Calculations on PdTe(10-11) [P63/mmc] on top of TeO3(12-32) [R-3c] with r2SCAN+rVV10 yield a d_min (film–substrate) of 1.94 Å and an interface dipole of -0.77 eV.
Calculations on LaZn(110) [Pm-3m] on top of LaAlO3(11-20) [R-3c] with r2SCAN+rVV10 yield a d_min (film–substrate) of 2.31 Å and an interface dipole of 0.22 eV.